{"compound": "Ge5Si8C", "space_group": "R3m", "system": "-3% biaxial strain in the (0001) plane", "method": "DFT-PBEsol", "cell volume per atom [Å^3/atom]": 18.7}